Calculated properties

At the HSE06 ΔSCF on r2SCAN geometries level, a Ga atom (with a share of the trapped electrons; neighbours O at 1.82, 1.90 and 1.93 Å; nearest metal In at 2.72 Å; 1.63 Å from the defect) at an O vacancy (charge 0; the missing O was bonded to 2 In and 1 Ga; nearest metals Ga at 1.6 Å, In at 1.7 Å, In at 2.5 Å, In at 3.5 Å and In at 3.5 Å) in amorphous InGaZnO4 (cooled at 270 K/ps) (remark: not checked against measurements; a learned potential made the glass) shows a core-level Ga 2p binding-energy shift (relative to its element's mean in the defect-free film) of -0.46 eV. According to ωB97X-D3(BJ), gaseous SiCpMe2 (name: (cyclopentadienyl)dimethylsilicon) has a zero-point energy of 4.303 eV.